Hf2Si (I4/mcm), interstitial Hf, in an open site, not as a dumbbell, lowest such form found / r²SCAN + dilute-defect thermodynamics with r²SCAN vibrations (remark: not checked against measurements) / log10 of the equilibrium defect site fraction (per lattice site) at 400 °C, on-stoichiometry -53.7 / log10 of the equilibrium defect site fraction (per lattice site) at 400 °C, 0.2 at.% Hf excess -45.7 / log10 of the equilibrium defect site fraction (per lattice site) at 400 °C, 0.2 at.% Si excess -59.3